tetragonal Li<sub>2</sub>CeLuF<sub>8</sub> (I-4) by r²SCAN+U → Lu 4f orbital occupancy per atom 14, occupied Lu 4f band center relative to the valence band maximum -4.16 eV, F 2p orbital occupancy per atom 5.6, occupied F 2p band center relative to the valence band maximum -5.72 eV
tetragonal La<sub>2</sub>Rh<sub>4</sub>GeAs<sub>3</sub> (P-4m2) by r2SCAN meta-GGA → As 4p orbital occupancy per atom 3.4, mean energy of the filled arsenic 4p states measured from the Fermi level -4.25 eV
tetragonal MgRuGe<sub>4</sub> (I4/mcm) by r2SCAN meta-GGA → Ru 4d orbital occupancy per atom 7.5, mean energy of the filled ruthenium 4d states measured from the Fermi level -3.24 eV, Ge 4s orbital occupancy per atom 1.5, mean energy of the filled germanium 4s states measured from the Fermi level -8.70 eV, Ge 4p orbital occupancy per atom 2.7, mean energy of the filled germanium 4p states measured from the Fermi level -3.98 eV
tetragonal YCuZnSi<sub>2</sub> (I-4m2) by r2SCAN meta-GGA → Si 3p orbital occupancy per atom 3.4, mean energy of the filled silicon 3p states measured from the Fermi level -4.30 eV